DFT results

crystal, method, remark, per-path rate constant for hopping in the direction with the second-lowest barrier at 25 °C [s⁻¹], per-path rate constant for hopping in the direction with the second-lowest barrier at 100 °C [s⁻¹], per-path rate constant for hopping in the direction with the second-lowest barrier at 250 °C [s⁻¹], per-path rate constant for hopping in the direction with the second-lowest barrier at 400 °C [s⁻¹]
Sb adatom on W(100), transition-state theory on r2SCAN+rVV10, this method missed its lab check on barriers; the slab's magnetism may be an artefact, 6.9e-13, 6.5e-08, 0.030, 42